1. CoAs2O6 [P-31m]: PBEsol (remark: not the ground state) calculated band-gap energy 0.25 eV
2. UAuSn(11-20) surface [P63/mmc], 10.0 Å thick film: r2SCAN work function 3.93 eV